DFT (PBE) predicts that Na2TiF6 [P-3m1] (remark: doubtful: the cell is unstable against strain in DFT) has an elastic constant C11 of 57.14 GPa, an elastic constant C12 of 18.57 GPa, an elastic constant C13 of 11.91 GPa, an elastic constant C33 of 51.64 GPa and an elastic constant C44 of -8.22 GPa.
PET-MAD-S 1.6 (machine-learned potential) gives Ti2P4Te [P-6m2] an elastic constant C11 of 86.13 GPa, an elastic constant C12 of 92.61 GPa, an elastic constant C13 of 24.33 GPa, an elastic constant C33 of 170.3 GPa and an elastic constant C44 of 10.95 GPa.
PET-OMat-S (machine-learned potential) gives Ta₂MoIn [Fm3̄m] an elastic constant C11 of 145.9 GPa, an elastic constant C12 of 193.9 GPa and an elastic constant C44 of 31.83 GPa.
PET-OMat-S (machine-learned potential) gives TaAlN [P4/nmm] an elastic constant C11 of 349.2 GPa, an elastic constant C12 of 153.9 GPa, an elastic constant C13 of 80.91 GPa, an elastic constant C33 of 171.4 GPa and an elastic constant C44 of -26.53 GPa.
EAM (force field) gives TiAu [Pm3̄m] (using the TiFe cell parameters) an elastic constant C11 of 338.1 GPa, an elastic constant C12 of 347.8 GPa and an elastic constant C44 of 141.5 GPa.
SevenNet-0 (machine-learned potential) gives rock-salt vanadium mononitride an elastic constant C11 of 423.8 GPa, an elastic constant C12 of 190.8 GPa and an elastic constant C44 of -50.40 GPa. Measurements on VN (cubic, Fm-3m) find a C11 of 530 GPa (epitaxial single-crystal film on MgO(001), 1.2 um thick, SAW velocity directional variation), a C12 of 142 GPa (epitaxial single-crystal film on MgO(001), 2.6 um thick, SAW velocity directional variation) and a C44 of 138 GPa (epitaxial single-crystal film on MgO(001), 1.2 um thick, SAW velocity directional variation).
PET-OMat-S (machine-learned potential) predicts that Zr₂W₃N₅ [R3̄m] has an elastic constant C11 of 360.3 GPa, an elastic constant C12 of 302.0 GPa, an elastic constant C13 of 209.0 GPa, an elastic constant C33 of 383.7 GPa and an elastic constant C44 of 162.7 GPa.
SevenNet-0 (machine-learned potential) predicts that TiNiTl [P-62m] (remark: doubtful: it relaxed to a cell whose proportions differ from the given one's by over 8%) has an elastic constant C11 of 88.18 GPa, an elastic constant C12 of 155.1 GPa, an elastic constant C13 of 109.7 GPa, an elastic constant C33 of 131.2 GPa and an elastic constant C44 of 49.88 GPa.
PET-OMat-S (machine-learned potential) gives germanium [I4/mmm] an elastic constant C11 of 49.96 GPa, an elastic constant C12 of 68.23 GPa, an elastic constant C13 of 46.36 GPa, an elastic constant C33 of 85.04 GPa and an elastic constant C44 of 33.15 GPa.
MACE-MPA-0+D3(BJ) (machine-learned potential) gives Rb5SeCl3 [P-62m] an elastic constant C11 of 21.48 GPa, an elastic constant C12 of 15.48 GPa, an elastic constant C13 of 7.16 GPa, an elastic constant C33 of 20.59 GPa and an elastic constant C44 of -2.20 GPa.
DFT (PBEsol) gives Zr₄CP₄ [I4/mmm] an elastic constant C11 of 150.8 GPa, an elastic constant C12 of 104.8 GPa, an elastic constant C13 of 63.44 GPa, an elastic constant C33 of 99.90 GPa and an elastic constant C44 of 0.15 GPa.
PW91 predicts that KSnPBr₂ [P6̄m2] has an elastic constant C11 of 24.53 GPa, an elastic constant C12 of 27.66 GPa, an elastic constant C13 of 11.90 GPa, an elastic constant C33 of 51.83 GPa and an elastic constant C44 of 6.48 GPa.
PET-MAD-S 1.6 (machine-learned potential) gives fluorite hafnium(II) hydride [Fm3̄m] (remark: doubtful: the cell is unstable against strain in DFT) an elastic constant C11 of 111.3 GPa, an elastic constant C12 of 122.5 GPa and an elastic constant C44 of 48.35 GPa.
SevenNet-l3i5 (machine-learned potential) gives antifluorite Cu2Se [Fm-3m] an elastic constant C11 of 60.56 GPa, an elastic constant C12 of 85.20 GPa and an elastic constant C44 of -3.01 GPa.
PET-OMat-S (machine-learned potential) gives body-centered cubic gold an elastic constant C11 of 139.2 GPa, an elastic constant C12 of 140.6 GPa and an elastic constant C44 of 44.53 GPa.
r2SCAN+rVV10 predicts that B2 RuNb [Pm3̄m] (remark: doubtful: the cell is unstable against strain in DFT) has an elastic constant C11 of 136.8 GPa, an elastic constant C12 of 313.8 GPa and an elastic constant C44 of 72.86 GPa.